Calculated properties

[r2SCAN-D4//ωB97X-D3(BJ)] the gas-phase dissociative electron attachment e⁻ + InH(NMe3) → In(NMe3)⁻ (as loosely held pieces) + H (remark: not checked against measurements; another form is lower in this method): thermodynamic threshold energy at 0 K = 2.38 eV
[PBE0-D3(BJ)//ωB97X-D3(BJ)] gas-phase dissociative ionization e⁻ + Co(CO)(NO)(PMe3) → Co(CO)(PMe3) + NO⁺ + 2 e⁻ (remark: not checked against measurements): thermodynamic threshold energy at 0 K = 11.59 eV
[ωB97M-V//ωB97X-D3(BJ)] the gas-phase dissociative ionization e⁻ + TeMe(OSiMe3) → Te(OSiMe3)⁺ + CH3 + 2 e⁻ (remark: not checked against measurements): thermodynamic threshold energy at 0 K = 10.15 eV
[ωB97M-V//ωB97X-D3(BJ)] gas-phase dissociative electron attachment e⁻ + ScH(iPr)2 → ScH(iPr)⁻ + iPr (remark: not checked against measurements; spin-contaminated): thermodynamic threshold energy at 0 K = 2.06 eV
[PBE0-D3(BJ)//ωB97X-D3(BJ)] the gas-phase dissociative electron attachment e⁻ + PMe2(NEtMe) → PMe(NEtMe)⁻ + CH3 (remark: not checked against measurements): thermodynamic threshold energy at 0 K = 2.47 eV
[ωB97M-V//ωB97X-D3(BJ)] gas-phase dissociative electron attachment e⁻ + NbCl4(OiPr) → NbCl4⁻ + OiPr (remark: not checked against measurements): thermodynamic threshold energy at 0 K = 0.57 eV
[PBE0-D3(BJ)//ωB97X-D3(BJ)] the gas-phase dissociative electron attachment e⁻ + Ti(OMe)4(NHMe2) → Ti(OMe)3(NHMe2) + OCH3⁻ (remark: not checked against measurements): thermodynamic threshold energy at 0 K = 2.29 eV
[r2SCAN-D4//ωB97X-D3(BJ)] the gas-phase ion-pair formation e⁻ + Cr(CO)4(PF3) → Cr(CO)4⁺ + PF3⁻ + e⁻ (remark: not checked against measurements; a ground state's spin is unsure): thermodynamic threshold energy at 0 K = 9.52 eV
[r2SCAN-D4//ωB97X-D3(BJ)] the gas-phase dissociative ionization e⁻ + WCl5(py) → WCl4(py)⁺ + Cl + 2 e⁻, py: pyridine (remark: not checked against measurements): thermodynamic threshold energy at 0 K = 10.06 eV
[PBE0-D3(BJ)//ωB97X-D3(BJ)] gas-phase dissociative ionization e⁻ + W(vtms)(CO)4 → W(CO)4⁺ + SiMe3(vinyl) + 2 e⁻, vtms: vinyltrimethylsilane (remark: not checked against measurements): thermodynamic threshold energy at 0 K = 10.33 eV
[CCSD(T)//ωB97X-D3(BJ)] gas-phase dissociative electron attachment e⁻ + CuCp(CO) → Cu(CO)⁻ (as loosely held pieces) + Cp (remark: not checked against measurements; a ground state's spin is unsure): thermodynamic threshold energy at 0 K = 3.43 eV
[B2GP-PLYP-D3(BJ)//ωB97X-D3(BJ)] gas-phase dissociative electron attachment e⁻ + P(NEtMe)2(OH) → P(NEtMe)2⁻ + OH (remark: not checked against measurements): thermodynamic threshold energy at 0 K = 3.58 eV
[B2GP-PLYP-D3(BJ)//ωB97X-D3(BJ)] gas-phase dissociative ionization e⁻ + GeF(hmds) → Ge(hmds) + F⁺ + 2 e⁻, hmds: bis(trimethylsilyl)amido (remark: not checked against measurements): thermodynamic threshold energy at 0 K = 22.90 eV
[B2GP-PLYP-D3(BJ)//ωB97X-D3(BJ)] the gas-phase dissociative electron attachment e⁻ + SeH(NiPr2) → SeH + NiPr2⁻ (remark: not checked against measurements): thermodynamic threshold energy at 0 K = 1.19 eV
[B2GP-PLYP-D3(BJ)//ωB97X-D3(BJ)] gas-phase ion-pair formation e⁻ + PCl2(hmds) → PCl2⁻ + hmds⁺ (rearranged) + e⁻, hmds: bis(trimethylsilyl)amido (remark: not checked against measurements): thermodynamic threshold energy at 0 K = 7.74 eV
[ωB97M-V//ωB97X-D3(BJ)] gas-phase dissociative ionization e⁻ + Pt(vtms)(CO)2 → Pt(CO)2 + SiMe3(vinyl)⁺ + 2 e⁻, vtms: vinyltrimethylsilane (remark: not checked against measurements): thermodynamic threshold energy at 0 K = 10.39 eV
[PBE0-D3(BJ)//ωB97X-D3(BJ)] gas-phase dissociative electron attachment e⁻ + TeCl(NHtBu) → TeCl + NHtBu⁻ (remark: not checked against measurements): thermodynamic threshold energy at 0 K = 1.61 eV
[ωB97M-V//ωB97X-D3(BJ)] gas-phase dissociative electron attachment e⁻ + PtCpMe3 → PtCpMe2 + CH3⁻ (remark: not checked against measurements): thermodynamic threshold energy at 0 K = 2.16 eV
[PBE0-D3(BJ)//ωB97X-D3(BJ)] Cl-atom loss on electron ionization of gaseous GaCl₂(NiPr₂) (products: GaCl(NiPr₂)⁺ + Cl + 2 e⁻) (remark: not checked against measurements): thermodynamic threshold energy at 0 K = 10.76 eV
[B2GP-PLYP-D3(BJ)//ωB97X-D3(BJ)] gas-phase dissociative electron attachment e⁻ + B(NH2)(NHtBu)2 → B(NHtBu)2⁻ + NH2 (remark: not checked against measurements): thermodynamic threshold energy at 0 K = 4.98 eV
[r2SCAN-D4//ωB97X-D3(BJ)] gas-phase dissociative electron attachment e⁻ + LaCl2(OtBu) → LaCl(OtBu) + Cl⁻ (remark: not checked against measurements): thermodynamic threshold energy at 0 K = 1.68 eV
[B2GP-PLYP-D3(BJ)//ωB97X-D3(BJ)] the gas-phase dissociative electron attachment e⁻ + NbPhCl4 → NbPhCl3⁻ + Cl (remark: not checked against measurements): thermodynamic threshold energy at 0 K = 1.09 eV
[r2SCAN-D4//ωB97X-D3(BJ)] the gas-phase dissociative ionization e⁻ + Co(C2Me2)(CO)2(NO) → Co(C2Me2)(CO)(NO)⁺ + CO + 2 e⁻, C2Me2: 2-butyne (remark: not checked against measurements): thermodynamic threshold energy at 0 K = 8.65 eV
[ωB97M-V//ωB97X-D3(BJ)] gas-phase ion-pair formation e⁻ + MnCp(CO)2(NCMe) → MnCp(CO)2⁻ + MeCN⁺ + e⁻, NCMe: acetonitrile (remark: not checked against measurements; the double hybrid and the other functionals disagree): thermodynamic threshold energy at 0 K = 11.71 eV